DFT results

Q: What does HSE06 give for a W substitutional on Hf in m-hafnia (total magnetic moment 2 μB for q = -2 and 1 μB for q = -3, metastable configuration at q = -2) (remark: one charge is never the lowest (negative U); the same atoms are lower as another defect; the host also self-traps holes; such energies were too low in their lab check)?
A: The vertical emission energy for radiative capture of a hole by the defect in charge state -3 is 3.94 eV.